Simulation summary

| Compound | Symmetry | Theory | Remark | Energy relative to the composition-weighted average of RhPt₅ and IrPt₅ in their Cmmm forms [meV per atom] |
|---|---|---|---|---|
| IrRhPt₁₀ | C2/m | optB86b-vdW | doubtful: it includes the strain energy of another functional's geometry | -1.609 |